Simulation summary

rhombohedral CsLaSe2 (space group R-3m) | GGA-PBEsol | ΔEf -1.8 eV/atom
Ti4WPd3 (space group P4/mmm) | LDA (remark: doubtful: it includes the strain energy of another functional's geometry) | ΔEf -0.4 eV/atom
YZnPO (space group R-3m) | r2SCAN-L (remark: doubtful: it includes the strain energy of another functional's geometry) | ΔEf -2.0 eV/atom
trigonal Cs3ClBr2 (space group P-3m1) | HSE06 | ΔEf -2.0 eV/atom
monoclinic WMo5 (space group C2/m) | HSE06 | ΔEf 0.0 eV/atom
trigonal Ta5ZrCN2 (space group P3m1) | WC (remark: doubtful: it includes the strain energy of another functional's geometry) | ΔEf -0.9 eV/atom
tetragonal Ba2Ca2As2O (space group I4/mmm) | SOGGA | ΔEf -1.7 eV/atom
Ti3Co2Ni3 (space group P-62m) | PET-OMat-S (machine-learned potential) | ΔEf -0.3 eV/atom